{"compound": "tetragonal Ru-Al compound Ru₂Al₃", "space_group": "I4/mmm, #139", "system": "vacancy-mediated Cu diffusion, on the Al sublattice, in a pair with one Al vacancy", "method": "PBEsol on r2SCAN geometries", "remark": "the same calculation in r2SCAN missed its lab check; an upper bound", "activation energy of diffusion at a fixed vacancy concentration [eV]": 0.82}
{"compound": "cubic Mo₃Si (trimolybdenum silicide)", "space_group": "Pm-3n, #223", "system": "vacancy-mediated Ta diffusion, on the Mo sublattice, in a pair with one Mo vacancy", "method": "DFT-r2SCAN", "remark": "this method missed its lab check; an upper bound", "activation energy of diffusion at a fixed vacancy concentration [eV]": 3.31}
{"compound": "cubic Os-Al compound OsAl", "space_group": "Pm-3m, #221", "system": "vacancy-mediated Ca diffusion, on the Os sublattice, in a pair with one Os vacancy", "method": "optB86b-vdW on r2SCAN geometries", "remark": "the same calculation in r2SCAN missed its lab check; an upper bound", "activation energy of diffusion at a fixed vacancy concentration [eV]": 2.41}
{"compound": "ZrB2", "space_group": "P6/mmm", "system": "Bi migration by the vacancy mechanism, on Zr's site, paired with a vacancy of Zr", "method": "optB86b-vdW on r2SCAN geometries", "remark": "the same calculation in r2SCAN missed its lab check; may not be converged with the cell's size; an upper bound", "activation energy of diffusion at a fixed vacancy concentration [eV]": 4.84}
{"compound": "orthorhombic Mo₂C (molybdenum hemicarbide)", "space_group": "Pbcn, #60", "system": "vacancy-mediated Bi diffusion, on the Mo site, paired with a V_Mo, axes a < c < b", "method": "optB86b-vdW on r2SCAN geometries", "remark": "the same calculation in r2SCAN missed its lab check", "activation energy of diffusion at a fixed vacancy concentration [eV]": 1.99}